Computed values

SevenNet-l3i5 (machine-learned potential) run on orthorhombic HfZrN(100) [Pmn2₁, #31], 6.6 Å film finished: surface formation energy = 1.3 J/m²
PBE+D3(BJ) run on SnSi [Pmma], (100) surface, 8.5 Å film, hydrogen-capped finished: calculated band gap Eg = 0.0 eV